crystal, symmetry, case, theory, theoretical VBM–CBM gap [eV]
KNaLiVSe4, #82, -, hybrid DFT (HSE06), 2.0
In2Al3PAs4, #119, at 8 GPa, hybrid DFT (HSE06), 1.9
ordered LiBr0.25Cl0.75, #38, -, DFT (r2SCAN), 5.9
AlInWO6, P312, -, PBE0, 4.4
ordered CdS0.5Se0.5, #141, "(001) in-plane biaxial strain of +1.5%, no out-of-plane cell relaxation", HISS, 1.0
CaAgRhH6, #216, "uniaxial ε_[001] = +1.5%, ε_⊥ = 0", DFT-PBEsol, 2.0
CuGa3P2Se2, #115, -, LAK, 1.2
AsRhF6, R-3, -, hybrid DFT (HSE06), 3.3